Calculated properties

Q: What does SevenNet-0 (machine-learned potential) give for ZrOSe (I-4m2)?
A: The formation energy is -1.6 eV/atom.